Crystal, Space group, Theory, Largest linear electro-optic coefficient at constant strain [pm/V], Maximum clamped electro-optic figure of merit n³r [pm/V], Maximum clamped EO figure of merit n³r/εr (εr in the field direction) [pm/V]
K2Al4SnTe8, C2, "at 0 K, r²SCAN", 27.37, 504.5, 26.54